First-principles data

## FrKBr2 in R-3m
HSE06+BSE results
binding energy of the lowest Q = 0 exciton: 0.717 eV
E_opt (first bright exciton): 4.394 eV
BSE refractive index at 589 nm: 1.815